Q: What does mBEEF give for a neutral O-site vacancy (next to 1 Si) in Cd4 Ge1 O8 Si1 (P2/m) (28 atoms per supercell, pure elements as reference) (remark: doubtful: it includes the strain energy of another functional's geometry)?
A: The formation energy is 4.11 eV.